{"formula": "HfCu2SSe2", "sg": "P-1, triclinic", "case": "neutral interstitial Xe, 24-atom simulation cell", "xc": "r²SCAN50", "remark": "doubtful", "calculated widest DOS gap near the Fermi level EF [eV]": 2.734}